Computed values

## Ni6AlSi (P4/mmm)
r2SCAN+rVV10 results
volume: 10.6 Å³ per atom